Simulation summary

Formula  Symmetry  Case  Method  Remark  Voronoi spin population of the atom [electrons]
HfO2  Pca21  N on O's site next to Si on Hf's site, charge 0, spin 1/2, on the O site with 3 Hf at a mean 2.10 Å, about C1 symmetry, nucleus: Si with 4 O at 1.69 to 1.97 Å and 1 N at 1.83 Å, part of the defect, 1.83 Å from the atom with the most spin  PBEsol on HSE06 geometries  this charge is never the stable one; the electron may be partly the host's own  -0.010